Calculated properties

Within r2SCAN, strontium sulfate [P6₄22, #181] (absolute temperature 600 K) is found to have a median speed (heat carriers along the best direction) of 2.3 km/s.

BSeF [R3m, #160] (absolute temperature 600 K) was studied in r²SCAN+rVV10, where its median speed (heat carriers along the worst direction) equals 2.1 km/s.

Within r2SCAN, MgZrWO₆ [P4₂nm, #102] (absolute temperature 300 K) is found to have a median speed (heat carriers) of 3.1 km/s.

ordered Sr₀.₅Ca₀.₅N [C2/m, #12] (absolute temperature 300 K) was studied in r2SCAN, where its median speed (heat carriers along the worst direction) equals 2.1 km/s and its median lifetime (heat carriers along the worst direction) equals 13 ps.

Within r2SCAN, LiZn(CO₃)(OH) [Pmn2₁, #31] (absolute temperature 300 K) is found to have a median speed (heat carriers along the worst direction) of 2.0 km/s.

C₆H₄Cl₂N₂NiO [P2/c, #13] (absolute temperature 300 K) was studied in r²SCAN+rVV10, where its median speed (heat carriers along the worst direction) equals 1.5 km/s and its median lifetime (heat carriers along the worst direction) equals 12 ps.

GaNb₃(PO₄)₆ [R3, #146] (absolute temperature 300 K) was studied in r2SCAN, where its median speed (heat carriers) equals 2.3 km/s.

Within r²SCAN+rVV10, TeS [P1, #1] (absolute temperature 300 K) is found to have a median speed (heat carriers along the best direction) of 1.7 km/s.